Computed values

r²SCAN predicts that B2PAs (space group P-4m2) (at 8 gigapascals) (remark: without LO-TO splitting) has a top zone-centre optical mode of 806 cm-1.